Simulation summary

[DFT-PBE] orthorhombic ordered InSe0.5S0.5 [Pmn2_1, #31], (100) slab, 4.1 Å film: surface energy γ = 0.2 J m⁻²
[DFT-PBEsol] monoclinic ordered W0.5Mo0.5InAs [C2/m, #12]: N(E) within ~0.2 eV of EF = 0.712 states/eV per atom
[DFT-PBE] orthorhombic TiMnZnPb [Pmm2, #25] (remark: doubtful: it includes the strain energy of another functional's geometry): ΔHf = 0.2 eV atom⁻¹
[WC] Ag2In3, (0001) film, about 12 Å thick, with Sb for the outermost In (remark: doubtful): N(E) within ~0.2 eV of EF = 0.456 states/eV per atom